- PdSi2P3 (space group Imm2), neutral Si interstitial, 30-atom cell: HISS (remark: doubtful: the average over energy may be far from the value at the Fermi level itself, and can even change the other way) average DOS within approximately ±0.4 eV of the Fermi level 0.101 states/eV per atom
- β-arsenic telluride: HSE06 calculated width of the largest electronic gap close to E$_{F}$ 0.485 eV, calculated energy gap between occupied and unoccupied states 0.485 eV [experimental value: As2Te3 (monoclinic, C2/m): band gap = 1.0 eV (0 K)]
- orthorhombic Pd$_{4}$Ni$_{2}$Pt$_{3}$ (space group No. 42): r²SCAN average DOS within approximately ±0.4 eV of the Fermi level 1.124 states/eV per atom, spin polarization around the Fermi energy -46.63 %, largest local magnetic moment (spin contribution) 1.117 Bohr magnetons
- orthorhombic Fe$_{5}$Al$_{6}$ (space group No. 71), (001) slab, 5.9 Å film: PBEsol work function φ 4.6 eV
- monoclinic cadmium diarsenide (CdAs$_{2}$) (space group No. 14), (001) slab, 12.3 Å film: r²SCAN mean nearest-neighbour distance 2.468 Å, height difference between the highest and lowest nuclei in the film 11.06 Å, separation of the closest pair of atoms 2.287 Å
- trigonal Y$_{2}$SSeH$_{2}$ (space group No. 164): PBEsol conduction-band effective mass 0.27 m_0
- tetragonal Ti$_{4}$IrCo (space group No. 123), (101) slab, 11.5 Å film: PET-OMat-S (machine-learned potential) γ$_{surf}$ 2.1 J/m^2
- triclinic Cu$_{2}$WO$_{4}$ (space group No. 2): HSE06 formation energy from the elements -1.4 eV/atom